Calculated properties

According to rev-vdW-DF2, the splitting of an adsorbed H2 molecule into 2 H adatoms on H-precovered Ir(211), initial H coverage 9.1 nm⁻² (surface cell area 1.09 nm²) (remark: a stray imaginary mode, so a lower structure may lie near; the saddle is mainly another motion than the bond's breaking) has a H-H distance in the transition state (breaking bond) of 0.77 Å, a magnitude of the transition state's imaginary frequency (rigid slab) of 331 cm-1, a net Bader charge on the adsorbate in the transition state of 0.03 e and a zero-point correction to the forward barrier of 0.02 eV.
At the PBEsol level, the band of the torsion of OH bonded to Hf (one mode per cell) at the reacting site after the step O-Hf(NEtMe)(OH)2* + H2O → O-Hf(OH)3* + HNEtMe (earlier: Hf(NEtMe)4 binds at O-H and loses NEtMe as HNEtMe, then H2O replaces the grafted group's NEtMe with OH, releasing HNEtMe (twice)) on low-cristobalite SiO2(101) (single-silanol coverage: 4.9 nm⁻²) (cell area 1.6 nm²) (remark: such values missed their lab check in r2SCAN+rVV10; the product may have lower forms; less sure, as it couples to atoms that were held) shows a harmonic wavenumber of 439 cm-1.
According to HSE06, the point defect B_i in ordered Mg0.5Zn0.5Se [P-4m2, No. 115] (alloy with an ordered atomic arrangement) (remark: a lower state may be missing; a charge may not be stable; the host's gap may be too narrow; this method missed its lab check) has a transition level above valence band (+1/0) of 2.33 eV, a transition level below conduction band (+1/0) of 0.61 eV, a transition level above valence band (0/-1) of 2.43 eV and a transition level below conduction band (0/-1) of 0.52 eV.
At the r²SCAN+rVV10 level, Sn_5/ML-MoTe2 (ML = monolayer) (most stable isomer not lying flat on the surface) shows a shortest Sn-Sn distance within the cluster of 2.82 Å, a shortest distance to a surface Te atom of 3.17 Å, a net Bader charge on the cluster of 0.08 e, a net Hirshfeld spin moment on the cluster of 0.0 μB and an adhesion energy against the free cluster frozen in this shape (positive if bound) of 0.94 eV.
According to HSE06 on r²SCAN+rVV10 geometries, cerium-doped ZrO2, monoclinic P21/c polymorph, 6.25% cation-site doping (film constrained in plane to the (001) net of the polar phase, biaxially strained by +2%, own lowest-energy orientation, alloy modeled by one Zr30Ce2O64 SQS) (remark: not checked against measurements) has an energy relative to the polar Pca21 film of -88.7 meV per formula unit.
At the r²SCAN + T-matrix and Boltzmann transport level, the point defect Fe_i in cubic boron arsenide (q = +1, S = 3/2, without phonon–carrier scattering, n_def = 1×10²⁰ cm⁻³) (remark: this method missed its lab check on dopants that give free carriers; leaves out scattering by the defect's spin or reorientation; rough, as its electronic state depends on the k-points) shows a reduction of the lattice thermal conductivity at 300 K of 91 % and an added thermal resistivity at 300 K of 6.6 m K/kW.
At the ωB97M(2) with measured sublimation enthalpies level, the reaction Pt(acac)2(g) + 6/5 (CH3)2NNH2(g) → Pt(s) + 6/5 CH3NCH2(g) + 12/5 C2H2(g) + 6/5 HCN(g) + 4 CO(g) + 29/5 H2(g) (acac: acetylacetonate) (remark: the same calculation in ωB97M-V missed its lab check) shows a reaction enthalpy at 298 K of 9.54 eV.
At the r2SCAN level, the point defect Ca_Ga in ordered Ga0.875Al0.125As [F-43m, No. 216] (ordered alloy, 24g, As×4 at 2.46 Å on average) shows a distance from the Ca atom to its nearest neighbour, As (charge 0) of 2.73 Å, a displacement of the Ca atom from the lattice site (charge 0) of 0.58 Å, a distance from the Ca atom to its nearest neighbour, As (charge -1) of 2.71 Å and a displacement of the Ca atom from the lattice site (charge -1) of 0.08 Å.
At the HSE06 ΔSCF on r²SCAN+rVV10 geometries level, a Br atom (bonded to 2 Ga of the surface) of reacted HBr (split into Br (on Ga) and H (on O)) on bare β-Ga2O3 (010) surface (coverage = 0.73/nm2) (remark: not checked against measurements; the surface is metastable, as it has a lower form; other products may be lower) shows a core-level Br 3d5/2 binding-energy shift (relative to Br bonded to H in gaseous HBr) of -1.59 eV.
According to RPBE on rescaled r²SCAN geometries, a freestanding 0.18-nm-thick (100)-oriented thin film of trimolybdenum silicide [Pm-3n, No. 223] (1 atomic layer, both faces Mo/Si-terminated, T = 300 K, current along the less conductive in-plane <100> axis) (remark: not checked against measurements; partly reconstructed from the ideal cut; functionals differ widely on its moments; very sensitive to the Fermi level) has a ballistic conductance per width (Fermi level shifted by -0.2 eV) of 1.22 G₀/nm, a ballistic conductance per width (Fermi level shifted by -0.1 eV) of 0.621 G₀/nm, a ballistic conductance per width (Fermi level shifted by +0.1 eV) of 1.00 G₀/nm and a ballistic conductance per width (Fermi level shifted by +0.2 eV) of 2.32 G₀/nm.
According to r2SCAN, Ni vacancy hopping in trinickel silicide [Pm-3m, No. 221] (self-diffusion) (remark: not checked against measurements; an upper bound; activation energies built on it missed their lab check) has a migration barrier (in all three dimensions) of 1.11 eV.
At the DD-RSH-CAM level, Nb on Be's site in wurtzite BeO [P63mc] shows a highest stable charge of 3 e.
At the RPBE level, Mo replacing Si at the (011) twin boundary in NiSi with the MnP structure (solute concentration at the boundary of 1 atom/0.66 nm²) (remark: not checked against measurements) shows a Rice-Wang change in the work of separation per solute atom (negative if embrittling) (solute at its most stable site on either fracture surface) of -0.48 eV.
According to HSE06, C on O's site next to Y on Al's site in alpha-Al2O3 [R-3c] (charge 0, spin 1, about C1 symmetry, nucleus: O with 3 Al at 1.83 to 2.02 Å and 1 Y at 2.26 Å, 2.69 Å from the atom with the most spin) has a principal ¹⁷O hyperfine value (smallest in size) of -8.10 MHz, a principal ¹⁷O hyperfine value (middle in size) of -8.15 MHz, a principal ¹⁷O hyperfine value (largest in size) of -21.4 MHz and a core-polarization part of the isotropic ¹⁷O hyperfine coupling of 3.24 MHz.
According to DD-PBE0 on HSE06 geometries, Au on Si's site next to interstitial Fe in diamond cubic Si [Fd-3m] (charge -1, spin 2, about Cs symmetry, nucleus: Si with 4 Si at 2.33 to 2.36 Å, 4.74 Å from the atom with the most spin, mean of 2 alike) (remark: the ground state is unsure) has a net spin on the atom (in its Voronoi cell) of 0.047 electrons.
At the binary-encounter-Bethe (BEB) theory on G0W0 levels//ωB97X-D3(BJ) level, gaseous RuI4 (name: ruthenium tetraiodide) (remark: not checked against measurements) shows an electron-impact ionization rate coefficient (Maxwellian electrons, kT = 2 eV) of 1.8e-15 m³/s, an electron-impact ionization rate coefficient (Maxwellian electrons, kT = 3 eV) of 1.2e-14 m³/s, an electron-impact ionization rate coefficient (Maxwellian electrons, kT = 5 eV) of 6.3e-14 m³/s and an electron-impact ionization rate coefficient (Maxwellian electrons, kT = 10 eV) of 2.6e-13 m³/s.